Simulation summary

DFT-r2SCAN predicts that the (10-11) surface of Li2CeN2 in P-3m1 (5.4 Å film) has a mean nearest-neighbour (NN) spacing of 2.111 Å, a film thickness (nucleus to nucleus) of 3.882 Å and a separation of the closest pair of atoms of 2.065 Å. DFT-r2SCAN predicts that the (110) surface of LiScAuAl in F-43m (4.5 Å film) has a mean nearest-neighbour (NN) spacing of 2.614 Å, a film thickness (nucleus to nucleus) of 3.255 Å and a separation of the closest pair of atoms of 2.503 Å. DFT-r2SCAN gives the AlCu5Pt4 (100) surface in P-1, no. 2 (8.4 Å film) a mean nearest-neighbour (NN) spacing of 2.506 Å, a film thickness (nucleus to nucleus) of 7.525 Å and a separation of the closest pair of atoms of 2.448 Å. DFT-r2SCAN predicts that the (100) surface of IrRh in Pmmn (12.1 Å film) has a mean nearest-neighbour (NN) spacing of 2.618 Å, a film thickness (nucleus to nucleus) of 10.63 Å and a separation of the closest pair of atoms of 2.552 Å. DFT-r2SCAN predicts that the GaRhSr (101) surface in P4/nmm, no. 129 (7.5 Å film) has a mean nearest-neighbour (NN) spacing of 2.639 Å, a film thickness (nucleus to nucleus) of 6.511 Å and a separation of the closest pair of atoms of 2.440 Å. DFT-r2SCAN predicts that the PtTa (100) surface in Pmma, no. 51 (11.5 Å film) has a mean nearest-neighbour (NN) spacing of 2.746 Å, a film thickness (nucleus to nucleus) of 9.293 Å and a separation of the closest pair of atoms of 2.719 Å. DFT-PBEsol gives the (0001) surface of NbCo2Ni in R-3m (12.3 Å film) a mean nearest-neighbour (NN) spacing of 2.478 Å, a film thickness (nucleus to nucleus) of 10.31 Å and a separation of the closest pair of atoms of 2.419 Å. DFT-PBEsol gives the Mn8Si (110) surface in I4/mmm, no. 139 (20.8 Å film) (remark: doubtful) a mean nearest-neighbour (NN) spacing of 2.385 Å, a film thickness (nucleus to nucleus) of 19.43 Å and a separation of the closest pair of atoms of 2.345 Å. DFT-PBEsol predicts that the Co3Rh (0001) surface in P63/mmc, no. 194 (6.1 Å film) has a mean nearest-neighbour (NN) spacing of 2.453 Å, a film thickness (nucleus to nucleus) of 4.055 Å and a separation of the closest pair of atoms of 2.434 Å. HSE06+D3 gives a 2D sheet of Bi2SSe2 in R3m, no. 160 (3 layers) a mean nearest-neighbour (NN) spacing of 2.836 Å, a thickness excluding van der Waals radii of 26.41 Å and an average layer spacing d_avg of 9.787 Å. DFT-HSE06 gives the (110) surface of MgCdSSe in P4/mmm (8.2 Å film) a mean nearest-neighbour (NN) spacing of 2.638 Å, a film thickness (nucleus to nucleus) of 5.884 Å and a separation of the closest pair of atoms of 2.471 Å. DFT-HSE06 predicts that the (10-10) surface of Sc2S3 in R-3c (5.5 Å film) has a mean nearest-neighbour (NN) spacing of 2.387 Å, a film thickness (nucleus to nucleus) of 6.080 Å and a separation of the closest pair of atoms of 2.335 Å.